DFT results

Compound & Symmetry & Case & Functional & Remark & Defect formation energy [eV] \\
\hline
CaPt2Y & P4/mmm & neutral Pt_Ca defect, 32-atom supercell, elemental reference states & PET-MAD-S 1.6 (machine-learned potential) & - & 1.57 \\
CN4NbZr4 & R3m & neutral V_N defect (site 2 of 4), 30-atom supercell, elemental reference states & DFT (r2SCAN) & - & 3.55 \\
Ag3Bi2CsRb2 & R-3m & neutral V_Rb defect, 32-atom supercell, elemental reference states & DFT (PBEsol) & - & 1.71 \\
WTiSi3C5 & P3m1 & neutral Si vacancy (site 3 of 3), 40-atom cell, from the pure elements & hybrid DFT (HSE06) & doubtful: it includes the strain energy of another functional's geometry & 5.25 \\
PtSe2TaTe2 & P-3m1 & neutral V_Se defect, 24-atom supercell, elemental reference states & MACE-MPA-0 (machine-learned potential) & doubtful: it includes the strain energy of another functional's geometry & 1.54 \\
Ba$_2$UZnO$_6$ & Fm-3m & neutral uranium-on-zinc antisite defect, 40-atom cell, from the pure elements & DFT (PBEsol) & - & -3.93 \\
Pt3S4Se4Sn & P3m1 & neutral V_Se defect (site 2 of 4), 36-atom supercell, elemental reference states & rVV10 & - & 1.68 \\
MoSiV2 & Ama2 & neutral Vac_Si defect, 32-atom supercell, elemental reference states & DFT (PBEsol) & - & 5.52 \\
BaK2S4Th & P2/m & neutral Ba_i defect, 32-atom supercell, elemental reference states & DFT (r2SCAN) & - & 0.91 \\
half-Heusler NbIrGe & F-43m & neutral Ge vacancy, 48-atom cell, from the pure elements & DFT (PBEsol) & - & 5.08 \\
BaPdTe & P-6m2 & neutral V_Ba defect (site 2 of 2), 36-atom supercell, elemental reference states & rev-vdW-DF2 & doubtful: it includes the strain energy of another functional's geometry & 3.18 \\
Ga3In4SeTe6 & P-1 & neutral Te_Ga defect (site 1 of 2), 28-atom supercell, elemental reference states & BEEF-vdW & doubtful: it includes the strain energy of another functional's geometry & 1.03 \\
AlCuIn4O8 & F-43m & neutral V_In defect, 28-atom supercell, elemental reference states & DFT (r2SCAN) & - & 3.08 \\
CdHg6SeTe6 & Imm2 & neutral Cd_Te defect (site 1 of 3), 28-atom supercell, elemental reference states & DFT (PBEsol) & doubtful & 1.65 \\
Mg2S4SeZn3 & Cm & neutral V_S defect (site 2 of 4), 30-atom supercell, elemental reference states & DFT (LDA) & doubtful: it includes the strain energy of another functional's geometry & 4.33 \\
HfPbSe4Tl2 & C2/c & neutral Hf_i defect, 32-atom supercell, elemental reference states & rev-vdW-DF2 & doubtful: it includes the strain energy of another functional's geometry & 2.41 \\